The Be interstitial in hexagonal gallium nitride (charge +2, C3v symmetry, local vibrational mode: the 2nd highest of 3, in a phonon gap) was studied in HSE06 at r2SCAN's lattice (remark: its lab check passed, but had no case like this), where its harmonic wavenumber equals 483 1/cm. Within DD-PBE0 on HSE06 geometries, the vacancy–Zr complex (Vac_{Al}–Zr_{Al}) in wurtzite aluminum nitride (charge +1, spin 3/2, about Cs symmetry, nucleus: Al with 4 N at 1.85 to 1.89 Å, 3.83 Å from the atom with the most spin, mean of 2 alike) (remark: the ground state is unsure; the isotropic part lacks core polarization) is found to have a ²⁷Al isotropic hyperfine coupling constant of -8.63 MHz and a ²⁷Al dipolar hyperfine coupling b (A∥ = a_iso + 2b) of 0.51 MHz. A Zn atom (bonded to 4 O; 3.67 Å from the defect) at an O vacancy holding two H (charge +2; as one H on metal and a hydroxyl; the missing O was bonded to 3 In and 1 Zn; nearest metals In at 2.0 Å, Zn at 2.3 Å, In at 2.4 Å, In at 2.8 Å and Zn at 2.8 Å) in amorphous 2:1:3 indium-gallium-zinc oxide was studied in r2SCAN meta-GGA (remark: such values missed their lab check; a learned potential made the glass; the sign means little, as η is near 1), where its ⁶⁷Zn C_Q equals -19.5 MHz and its ηQ equals 0.99. Within r2SCAN meta-GGA, an O atom (bonded to 3 In and 1 Ga; 2.87 Å from the defect) at an O vacancy holding one H (charge +1; as H on metal; the missing O was bonded to 2 In, 1 Ga and 1 Zn; nearest metals Ga at 1.9 Å, In at 2.3 Å, Zn at 2.5 Å, In at 2.7 Å and In at 3.9 Å) in amorphous 4:1:1 indium-gallium-zinc oxide (remark: not checked against measurements; a learned potential made the glass; without the cell's charged background, about 0.2 eV higher per unit of positive charge; with the core hole its sign may differ) is found to have an O 1s binding energy shift in the initial-state approximation, relative to the O mean in the pristine film of 0.26 eV and an initial-state O 1s core-level binding energy shift relative to the same atom in the defect-free structure of 0.07 eV. Within LAK on r2SCAN geometries, an O atom (bonded to 2 Ga and 1 Zn at 1.87 to 1.93 Å) in amorphous In-Ga-Zn oxide (In:Ga:Zn = 1:2:1) (defect-free, quenched sample 7) (remark: such values missed their lab check; a learned potential made the glass) is found to have a C_Q(¹⁷O) of 4.63 MHz. [Ga(C6H8N3O2)(H2O)3]²⁺(aq) (octahedral, singlet, ligand bound by 1 amine N, 1 carboxyl O and 1 ring N, protonated at ring N; ligand, in any protonation state: L-histidinate) was studied in B3LYP-D4/C-PCM with 12 explicit outer waters, where its mean Ga–O_carboxyl distance equals 2.023 Å, its avg. d(Ga–N_ring) equals 2.034 Å, its mean gallium–amine nitrogen bond length equals 2.060 Å, its ⟨r(Ga–OH2)⟩ equals 2.013 Å, its hydrogen-bond number NHB (donor: solute, acceptor: outer waters) equals 8 and its number of solute–outer water hydrogen bonds with the solute as acceptor equals 3. Within LAK with a full core hole on r2SCAN geometries, an O atom (neighbours Ga at 1.83 Å (which has 4 O), Ga at 1.95 Å (5 O), In at 2.07 Å (4 O); 2.74 Å from the defect) at an O vacancy (charge +2; the missing O was bonded to 1 In and 2 Ga; nearest metals Ga at 2.2 Å, Ga at 2.4 Å, Ga at 2.8 Å, Ga at 2.8 Å and In at 2.9 Å) in amorphous In-Ga-O with In:Ga = 1:5 (1 eV broadening, energy scale calibrated to ZnO's measured peak) (remark: such values missed their lab check; a learned potential made the glass) is found to have an E_peak (O K-edge XAS, peak 5 of 5) of 546.3 eV. The O–Si complex (O_{i}–Si_{C}) in 4H-silicon carbide (4H polytype, charge -1, spin 1/2, on the hexagonal site of C, about Cs symmetry, nucleus: Si with 1 O at 1.82 Å and 4 Si at 2.15 to 2.24 Å, part of the defect and with the most spin) was studied in PBEsol on HSE06 geometries (remark: this charge is never the stable one), where its N↑ − N↓ in the atom's Voronoi cell equals 0.194 electrons. Within r2SCAN+rVV10, a parallel bilayer of H-WTe2 on PtS2 with its upper layer shifted 5/6 of the cell's long diagonal from AbC CaC stacking (sites lettered from the bottom, anions in capitals, strained to a common lattice, AbC AbA is at 1/3) (remark: not checked against measurements) is found to have an energy relative to AbC AbA stacking of 42.41 meV per unit cell, a d_int (distance between the layers' facing atomic planes) of 3.656 Å and a change in electrostatic potential from the bottom vacuum to the top vacuum of 196.7 mV. The Si–N complex (Si_{Y}–N_{O}) in bixbyite yttria (in its lowest form at each charge) was studied in r2SCAN meta-GGA (remark: not checked against measurements), where its algebraically smallest eigenvalue of Pij, the elastic dipole tensor, in the -2 charge state with EF at the valence-band edge (positive if the crystal expands) equals -3.6 eV, its intermediate principal value of the force dipole tensor (elastic dipole, positive for dilation of the crystal) in the -2 charge state, EF at the valence band top equals -1.5 eV and its largest eigenvalue of the defect force-dipole tensor at charge -2, with the Fermi level at the valence band edge (positive when the defect expands the lattice) equals 12.0 eV. The band of the Ga-O stretch of OH bonded to Ga (4 modes per cell) at the reacting site before the step O-H* + SiMe3(NMe2) → O-SiMe3* + HNMe2 on saturated GaAs(110) with one Ga–OH bond per topmost Ga and one As–H bond per topmost As (1.4 nm² cell) was studied in GGA-PBEsol, where its harmonic band position averaged over modes with intensities as weights equals 614 1/cm. Within PBEsol (partly with r2SCAN force constants) + T-matrix and Boltzmann transport, a Si-for-Zn substitution in zinc-blende ZnSe (charge +2, no free-carrier scattering, 1e20 defects/cm³) (remark: the same calculation in r2SCAN missed its lab check on dopants that give free carriers; the defect's scattering is probably a little low) is found to have a κL at 200 K of 21.4 W/m·K, a κL at 400 K of 10.7 W/m·K and a κL at 600 K of 6.91 W/m·K.